1. hydroxylated monoclinic HfO$_2$(-111) surface (2.3 terminal OH/nm², 2.3 bridging OH/nm²), surface Hf atom (bonded to 6 O, and to N of the adsorbate; 1.8 Å below the adsorbate-free surface's top heavy atom; one of 2 alike) beside reacted Hf(NMe2)4 (split into C6H18HfN3 (on Hf and O) and C2H7N (with H from the slab, with no bond to the surface)), θ = 0.76 nm⁻²: r2SCAN ΔSCF on r2SCAN+rVV10 geometries (remark: its lab check passed, but had no case like this; other products may be lower; less sure for a transition metal in a compound) core-level Hf 4f7/2 binding-energy shift (relative to the substrate's own line) -0.03 eV, initial-state part of the Hf 4f7/2 shift (relative to the substrate's own line) 0.00 eV, final-state (screening) part of the Hf 4f7/2 shift (relative to the substrate's own line) -0.03 eV
2. CH$_3$-terminated amorphous SiO$_2$ (4.1 Si-CH$_3$ nm⁻²), Hf atom (bonded to 4 F, and to 2 O of the surface) of intact adsorbed HfF4, θ = 0.69 nm⁻²: r2SCAN ΔSCF on r2SCAN+rVV10 geometries (remark: not checked against measurements; one small patch, and a learned potential made the glass; less sure for a transition metal in a compound) core-level Hf 4f7/2 binding-energy shift (relative to Hf bonded to 4 F in gaseous HfF4) -2.84 eV, initial-state part of the Hf 4f7/2 shift (relative to Hf bonded to 4 F in gaseous HfF4) -1.67 eV, final-state (screening) part of the Hf 4f7/2 shift (relative to Hf bonded to 4 F in gaseous HfF4) -1.17 eV